First-principles data

Crystal & Space group & Functional & Volume [Å³ per atom] \\
\hline
Cd$_3$Hg$_3$Be$_5$ZnS$_{12}$ & P31m, trigonal & PBE & 20.5 \\
InGaSe$_2$Te & Cm, monoclinic & rev-vdW-DF2 & 26.1 \\